DFT results

* gaseous SnHBr⁺, doublet, cation of: bromohydridotin: ωB97X-D3(BJ) zero-point vibrational energy (ZPVE) 0.152 eV
* gaseous SH(OMe), name: hydrido(methoxo)sulfur: ωB97X-D3(BJ) zero-point vibrational energy (ZPVE) 1.400 eV, lowest harmonic frequency 191 cm^-1, harmonic wavenumber of the highest-frequency mode 3154 cm^-1